With PBEsol on HSE06 geometries, we obtain for the vacancy–N complex (VAl–NO) in α-Al<sub>2</sub>O<sub>3</sub> in R-3c, rhombohedral (charge -3, spin 1/2, about C1 symmetry, nucleus: Al with 1 N at 1.83 Å and 5 O at 1.86 to 1.99 Å, 1.83 Å from the atom with the most spin) (remark: the isotropic part lacks core polarization) an isotropic ²⁷Al hyperfine coupling a of -31.7 MHz and an axial ²⁷Al hyperfine coupling b (A∥ = a + 2b) of 1.70 MHz.

With r2SCAN on HSE06 geometries, we obtain for C on N's site in wurtzite AlN in P63mc (charge 0, spin 1/2, about Cs symmetry, nucleus: Al with 3 N at 1.87 to 1.92 Å and 1 C at 1.95 Å, 1.95 Å from the atom with the most spin, mean of 2 alike) (remark: the isotropic part lacks core polarization) an isotropic ²⁷Al hyperfine coupling a of -8.68 MHz and an axial ²⁷Al hyperfine coupling b (A∥ = a + 2b) of 5.21 MHz.